Calculated properties

We ran scalar-relativistic CCSD(T) on the isolated neutral Be–Ru diatomic system (lowest state identified, atoms colliding head-on, vs. initial relative kinetic energy) (remark: not checked against measurements) and found that its closest-approach distance at 1000 eV is 0.3547 Å and its closest-approach distance at 3000 eV is 0.2157 Å.
When MoCoB in Pnma, #62 (r²SCAN geometry, b < a < c setting) is calculated with r2SCAN + Boltzmann transport with a constant relaxation time (remark: this method missed its lab check on Hall coefficients for a constant mean free path), the normal Hall coefficient at 295 K (low field along a, negative for n-type conduction) is 9.96 ×10⁻¹⁰ m³/C, the weak-field ordinary Hall coefficient at 295 K with the magnetic field along the b axis is 14.5 ×10⁻¹⁰ m³/C, the 295 K low-field ordinary Hall coefficient (B along c, electrons negative, holes positive) is -5.38 ×10⁻¹⁰ m³/C and the direction-averaged initial slope dρ_H/dB of the ordinary Hall resistivity at 295 K (negative if electron-like) is 6.37 ×10⁻¹⁰ m³/C.
We ran ωB97M-V//ωB97X-D3(BJ) on gaseous SH(NEtMe) (name: (ethylmethylamido)hydridosulfur) (remark: not checked against measurements) and found that its VIE is 8.99 eV, its adiabatic ionization energy is 7.67 eV and its adiabatic electron affinity (optimised anion fragmented but still loosely held together) is 0.16 eV.
We ran DFT-r2SCAN on the twin lamella three spacings thick on (111) in Cu in Fm-3m (both faces together) (remark: rough) and found that its expansion normal to the fault plane is 0.01 Å.
We ran DFT-r2SCAN on P-substituted SiGe (F-43m, Si-site dopant fraction 6.25%, dopant concentration 1.5×10²¹ cm⁻³) (ordered alloy, periodic dopants in charge state q = 0, undoped lattice parameters from r2SCAN, w/o SOC) (remark: not checked against measurements) and found that its EV(doped) − EV(undoped) with the host cores aligned is -0.105 eV, its VBM spectral weight is 97 %, its atom-projected weight of P at the valence band edge EV is 2.8 %, its EC(doped) − EC(undoped) with the host cores aligned is -0.099 eV, its CBM spectral weight is 96 % and its P character at the bottom of the conduction band is 7.2 %.
We ran ωB97M-V//r2SCAN+rVV10 on BuSH adsorbed on Si(100)-(2×1), with one Cl on each dimer atom (adsorbed without dissociation, 0.85/nm²) (remark: not checked against measurements) and found that its adsorption energy E_ads (negative = exothermic) is -0.39 eV.
We ran rev-vdW-DF2 on CH3CH2C* → CH3CHC* + H* on the Al-terminated RuAl(100) surface (remark: this method missed its lab check) and found that its activation energy (Ea) relative to the adsorbed reactant state is 0.58 eV.
When the reaction O-H* + (O)2AlEt* → (O)3Al* + C2H6 (later ligand exchange; following O-H* + AlEt3 → O-AlEt2* + C2H6 and then O-H* + O-AlEt2* → (O)2AlEt* + C2H6; the grafted Al is bonded to two O of the surface) on amorphous SiO2 with 4.1 OH/nm² (surface cell area 1.45 nm²) is calculated with ωB97M-V//r2SCAN+rVV10 (remark: r2SCAN+rVV10 missed its lab check on barriers; may be largely strain; one patch of a glass that a learned potential made), the energy barrier is 1.56 eV.